DFT results

* 2H-tungsten(IV) telluride, at 1 GPa: HSE06 median energy of the optical transitions 4.130 eV
* Fe₄STe₃ [P4mm], +4.5% biaxial strain in the (001) plane: PBEsol+DMFT largest lasting moment of a d shell in the paramagnet 1.857 μB, largest instantaneous moment of a d shell 2.391 μB, mass enhancement of the quasiparticles 3.792
* Sn₂Cd₃Hg₃Se₂Te₆ [P1]: HSE06 energy of formation -0.3 eV per atom
* MgRh6Pt [C2/m]: PBEsol volume 14 Å³ per atom
* Y₃Te₂Se₂ [C2/m]: r2SCAN bulk modulus 48 GPa
* AgSeO2F [P21/m]: PBEsol volume 15 Å³ per atom
* In2Si2O7 [P21/m]: PBEsol energy of formation -2.3 eV per atom
* Ru₃Ir₃Co [Cm], spins 120° spiral: BLYP calculated band gap 0.0 eV
* LaFCl₂ [R3m], +0.5% uniaxial strain along [1-100]: PBEsol+D3 (remark: doubtful: it relaxed to a cell whose proportions differ from the given one's by over 8%) volume 22 Å³ per atom
* Ni₇Pt₂ [P3̄1m]: LDA density of states within about 0.2 eV of the Fermi level 1.709 states/eV per atom, spin polarisation near the Fermi level -71.33 %, largest spin moment on one atom 0.674 μB
* YGa2Sb [P4/mmm]: SevenNet-l3i5 (machine-learned potential) energy of formation -0.5 eV per atom
* TaAu₃ [Pm3̄m]: PBEsol density of states within about 0.2 eV of the Fermi level 1.722 states/eV per atom, mean Fermi velocity 2.047 10⁵ m/s, elastic constant C11 188.0 GPa, elastic constant C12 193.8 GPa, elastic constant C44 12.75 GPa